Computed values

formula & space group & case & theory & remark & computed band gap [eV] & experiment \\
\hline
AgNCO & P2$_{1}$/m, monoclinic & at 3 GPa & HSE06+D3 & - & 4.5 & - \\
ordered InSe$_{0.5}$S$_{0.5}$ & P$\bar{6}$m2, hexagonal & +2% biaxial strain in the (0001) plane & LDA & doubtful: the gap is so narrow that the bands may be crossed or inverted & 0.1 & - \\
Al$_{7}$PSb$_{6}$ & I$\bar{4}$m2, tetragonal & - & DSH & - & 1.5 & - \\
InSb & Cmcm, orthorhombic & +1% biaxial strain in the (010) plane, other dimensions held & HSE06 & - & 0.0 & unstrained InSb (sphalerite, F-43m): band gap 0.18 eV (at Γ) \\